Computed values

The (110) surface of GeTe2 in I-42d (10.3 Å film) was studied in LDA, where its conduction band minimum below the vacuum level equals 4.93 eV.
A Si-for-Ga substitution in rhombohedral Sc4Pt3Ga in R-3m (substitution level 1/4) was studied in r²SCAN, where its ΔE_sub equals 0.23 eV.
The (110) surface of Hf2MnRh in Fm-3m (4.5 Å film) was studied in PBEsol+SOC, where its density of states N(E) averaged over approximately E_F ± 0.2 eV equals 1.129 states/eV per atom, its largest local magnetic moment (spin contribution) equals 1.840 Bohr magnetons and its max. abs. orbital moment on a single atom equals 0.017 Bohr magnetons.
Within PBEsol, a (100)-oriented tetragonal SrLaGaO4 surface in I4mm (7.7 Å thick layer) is found to have a conduction band minimum below the vacuum level of 1.77 eV.